| Formula | Method | Remark | 0 K dissociation energy [eV] |
|---|---|---|---|
| SH⁺ formation by elimination of neutral Ti(SH)2 from gas-phase Ti(SH)3⁺ | ωB97M-V//ωB97X-D3(BJ) | not checked against measurements; unsure, as CCSD(T) disagrees | 5.66 |